First-principles data

Within DFT-r2SCAN, H_i in the interface region of HfO$_{2}$ on Ga-terminated GaAs(001) (0.7 Å into the amorphous HfO2 from interface 2, the lower cation-terminated (001) face of GaAs against HfO2, bonded to 1 O at charge +1, bonded to 1 O at charge -1) (remark: one site in one model; shallow levels aren't counted) is found to have a stable charge state across the GaAs band gap of 1 e.